[PBEsol ΔSCF on r2SCAN+rVV10 geometries] adsorbate-free Cu(100), surface Cu atom (bonded to H and 8 Cu, and to Si of the adsorbate; 0.1 Å above the adsorbate-free surface's top heavy atom; one of 2 alike) beside the adsorbed product of the step SiH2Cl2 → SiH2Cl* + Cl*, coverage 0.99 per nm² (remark: its lab check passed, but had no case like this; the product may have lower forms): Cu 2p3/2 binding energy (referenced to the Fermi level, calibrated to one measured line) = 933.05 eV, Cu 2p3/2 chemical shift referenced to the substrate's own Cu 2p3/2 line = 0.24 eV